According to DFT-r2SCAN, Mg at the Σ7 (321)[-111] symmetric tilt grain boundary in fcc Rh (1.23 solute atoms per nm²) (remark: this method missed its lab check) has a ΔE_seg of the lowest-energy segregation site vs. the most stable bulk Rh site (negative = favourable) of -0.18 eV.